At the HSE06 on r²SCAN geometries level, an O atom (bonded to 3 Ga at 1.85 to 1.94 Å) in amorphous-phase Ga2O3 (defect-free, quenched sample 6) (remark: such values missed their lab check; a learned potential made the glass) shows an oxygen-17 quadrupolar coupling C_Q of 4.43 MHz.